## La2Ir2Cu [Immm]
SCAN results
density of states within about 0.2 eV of the Fermi level: 0.554 states/eV per atom

## SrPt2SiAl [I-4m2], on the lattice of SrPt2GaAl
LAK results
density of states within about 0.2 eV of the Fermi level: 0.465 states/eV per atom

## TiIr [Cmmm], -1.5% biaxial strain in the (001) plane
MS2 results
density of states within about 0.2 eV of the Fermi level: 0.660 states/eV per atom
mean Fermi velocity: 3.721 10⁵ m/s

## MoPdNi2Ge2 [P4mm], -1% uniaxial strain along [001]
rev-vdW-DF2 results
density of states within about 0.2 eV of the Fermi level: 0.831 states/eV per atom

## Ti3Cu2Al [P4/mmm]
rSCAN results
density of states within about 0.2 eV of the Fermi level: 0.993 states/eV per atom

## HfRuCoAl [F-43m]
LDA results
density of states within about 0.2 eV of the Fermi level: 0.129 states/eV per atom

## PbIrF6 [R-3]
LDA results
density of states within about 0.2 eV of the Fermi level: 0.906 states/eV per atom
spin polarisation near the Fermi level: -84.85 %
largest spin moment on one atom: 0.686 μB

## SrIrNiZn [R3m]
LDA results
density of states within about 0.2 eV of the Fermi level: 0.566 states/eV per atom
mean Fermi velocity: 3.568 10⁵ m/s

## WOF3 [Cmcm], +1.6% biaxial strain in the (100) plane
HSE06 results
density of states within about 0.2 eV of the Fermi level: 0.438 states/eV per atom

## HfTaIn4 [P4/mmm], +2% biaxial strain in the (001) plane
MS2 results
density of states within about 0.2 eV of the Fermi level: 0.527 states/eV per atom

## NiRhAl2 [I-4m2]
r²SCAN results
density of states within about 0.2 eV of the Fermi level: 0.466 states/eV per atom
mean Fermi velocity: 4.857 10⁵ m/s

## Pd2AgSn [P4/mmm]
SCAN results
density of states within about 0.2 eV of the Fermi level: 0.431 states/eV per atom

## CuTi2As3 [P-4m2]
r²SCAN results
density of states within about 0.2 eV of the Fermi level: 0.504 states/eV per atom

## CdRhNiHg [F-43m], on the lattice of CdRhNiIn
PBEsol results
density of states within about 0.2 eV of the Fermi level: 0.298 states/eV per atom
mean Fermi velocity: 6.008 10⁵ m/s
largest spin moment on one atom: 0.000 μB

## Ir3Rh [Pm-3m]
r2SCAN+SOC results
density of states within about 0.2 eV of the Fermi level: 1.000 states/eV per atom

## LaIrAs [I41md], -1% biaxial strain in the (100) plane
revTPSS results
density of states within about 0.2 eV of the Fermi level: 0.595 states/eV per atom

## PdSb2 [Pnnm], +2.4% uniaxial strain along [010], other dimensions held
optB86b-vdW results
density of states within about 0.2 eV of the Fermi level: 0.417 states/eV per atom
energy relative to the unstrained cell: 6.909 meV/atom
uniaxial stress, positive in tension: 3.724 GPa

## SrPdP [P63/mmc]
LDA (VWN) results
density of states within about 0.2 eV of the Fermi level: 0.613 states/eV per atom

## CoCu3 [R-3m], on the lattice of CoPt3
r²SCAN results
density of states within about 0.2 eV of the Fermi level: 0.457 states/eV per atom
mean Fermi velocity: 6.059 10⁵ m/s
spin polarisation near the Fermi level: -30.44 %
largest spin moment on one atom: 2.147 μB

## Mg2InN [R-3m]
HSE03 results
density of states within about 0.2 eV of the Fermi level: 0.181 states/eV per atom
mean Fermi velocity: 6.105 10⁵ m/s

## TaAl [P63/mmc]
SCAN results
density of states within about 0.2 eV of the Fermi level: 0.449 states/eV per atom
mean Fermi velocity: 6.126 10⁵ m/s

## Sr2CaAl3 [P4/mmm], on the lattice of Sr2CaMg3
r²SCAN results
density of states within about 0.2 eV of the Fermi level: 0.591 states/eV per atom
Drude plasma energy (mean over directions): 4.538 eV
Drude plasma energy (in the basal plane): 4.951 eV
Drude plasma energy (along c): 3.573 eV
resistivity times mean free path, ρλ (mean over directions): 16.49 10⁻¹⁶ Ω m²
resistivity times mean free path, ρλ (in the basal plane): 15.05 10⁻¹⁶ Ω m²

## Ta2P3 [P-6m2], on the lattice of Mo2P3
rev-vdW-DF2 results
density of states within about 0.2 eV of the Fermi level: 0.562 states/eV per atom

## Ca3IrAl3Si2 [P-62m]
WC results
remark: doubtful
density of states within about 0.2 eV of the Fermi level: 0.680 states/eV per atom

## SnCd3SSe3 [R3m], at 1 GPa
PBEsol results
density of states within about 0.2 eV of the Fermi level: 0.132 states/eV per atom

## Ca2AgCd [P4/mmm]
MS0 results
density of states within about 0.2 eV of the Fermi level: 0.731 states/eV per atom

## Ag2CuSiSSe3 [Cm], on the lattice of Ag2CdSiSSe3
r2SCAN+SOC results
density of states within about 0.2 eV of the Fermi level: 0.750 states/eV per atom

## HfSe [F-43m]
LDA results
density of states within about 0.2 eV of the Fermi level: 1.341 states/eV per atom
mean Fermi velocity: 2.865 10⁵ m/s
energy relative to the P-6m2 structure: 959.0 meV/atom

## Sr2ScLaIr [P4/mmm]
r2SCAN-L results
density of states within about 0.2 eV of the Fermi level: 1.377 states/eV per atom

## Ag3Al5 [Amm2]
HISS results
density of states within about 0.2 eV of the Fermi level: 0.221 states/eV per atom

## BaLuTe2 [P4/mmm]
WC results
density of states within about 0.2 eV of the Fermi level: 0.531 states/eV per atom
mean Fermi velocity: 5.749 10⁵ m/s

## YRuIr [Imma], -1.5% biaxial strain in the (001) plane
r²SCAN results
density of states within about 0.2 eV of the Fermi level: 0.902 states/eV per atom
energy relative to the unstrained cell: 5.379 meV/atom
mean in-plane stress, positive in tension: -3.260 GPa